DFT results

[HSEsol] Sr2PI in P63/mmc: formation energy from the elements = -1.59 eV/atom
[r2SCAN+U] WICl2 in Ama2: formation energy from the elements = -0.69 eV/atom